First-principles data

Al₃GaAs₂Sb₂ (Pmm2, no. 25) by HSEsol => calculated electronic band gap 1.2 eV
MnFeNi(11-20) surface (P3m1, no. 156), 3.6 Å film by DFT (LDA) (remark: doubtful) => vacuum work function 4.4 eV
Ca₂Ti₂MnO₈(110) surface (C2/m, no. 12), 10.4 Å film by DFT-PBEsol => magnetization M 0.2 μ_B/atom
CsKCl2 (P4/mmm) by DFT-PBE => static dielectric constant ε0 11
rutile GeO₂(001) surface, 4.4 Å film by PBE+D3 => EA 6.3 eV
CoFe (P2₁/m, no. 11), neutral Va_{Fe} defect, 32-atom cell, Fe-rich by DFT-r2SCAN => formation energy E_f 2.2 eV
W2SSe3 (C2/m), sheet, 2 layers by rev-vdW-DF2 (remark: doubtful) => electron band mass 0.52 m_e
SrPd₂As₂(100) surface (P4/nmm, no. 129), 4.5 Å film by WC => near-Fermi-level density of states (DOS, window half-width ≈ 0.2 eV) 0.740 states/eV per atom
Sn (Fm-3m) by DFT-PBE => near-Fermi-level density of states (DOS, window half-width ≈ 0.2 eV) 0.548 states/eV per atom, mean carrier speed at the Fermi energy 14.48 10⁵ m/s
NaLiSbNbO₆ (R3, no. 146), Mo_{Sb} defect, 1 in 4 by DFT-r2SCAN => calculated largest energy gap near the Fermi level 2.172 eV, calculated electronic gap between occupied and empty levels 0.368 eV
In₂TeSe (R3m, no. 160) by PBE+D3(BJ) => cell parameter a 4.179 Å, lattice parameter c 25.36 Å, ρ_calc 5.664 g/cm^3, mean NN distance 2.753 Å, average interlayer spacing 8.455 Å
TiTaC₂ (R-3m, no. 166), P_{C} defect, 1 in 14 by DFT-PBE => near-Fermi-level density of states (DOS, window half-width ≈ 0.4 eV) 0.319 states/eV per atom
SnGe₂SeTe₂ (P3m1, no. 156), neutral Va_{Se} defect, 24-atom cell, from the pure elements by PET-OMat-S (machine-learned potential) => formation energy E_f 2.1 eV
orthorhombic PtSi (Pnma), As substituting for Si, 1 in 16 by PET-MAD-S 1.6 (machine-learned potential) => energy of substitution 1.1 eV
MgPbO₂ (P4mm, no. 99) by rVV10 => electron band mass 0.36 m_e
HgZnSe₂(11-20) surface (P3m1, no. 156), 4.1 Å film by DFT-r2SCAN => ionisation energy 6.1 eV
Ti2Si3C5 (P3m1), neutral Si vacancy (site 1 of 3), 30-atom cell by DFT-r2SCAN => maximum site-projected spin moment 0.337 μB
Bi₂Sb₂SeTe₅ (Pm, no. 6) by r²SCAN+D4 (remark: doubtful: it includes the strain energy of another functional's geometry) => ΔHf -0.2 eV per atom
InGaAsSb (Pmm2, no. 25), neutral Asᵢ defect, 32-atom cell by DFT-PBEsol => largest displacement magnitude among host-lattice atoms 1.238 Å
Co, (111)-oriented slab, about 8 Å thick, with Ru for the outermost Co by DFT-PBE => vacuum work function 5.2 eV
Ag2Cu2Al (R3m), (11-20) surface, 7.0 Å film by DFT-PBE => vacuum work function 4.2 eV
corundum-type Ga₂O₃(0001) surface, 9.0 Å film by r²SCAN+D3(BJ) => EA 3.5 eV [experiment: Ga2O3 (β): electron affinity = 4 eV (bulk)]
NbZrCN (P4/mmm) by DFT-PBE => near-Fermi-level density of states (DOS, window half-width ≈ 0.2 eV) 0.360 states/eV per atom, mean carrier speed at the Fermi energy 7.846 10⁵ m/s
CsI, (001) film, about 12 Å thick, with Rb for the outermost Cs by DFT-r2SCAN => EA 1.5 eV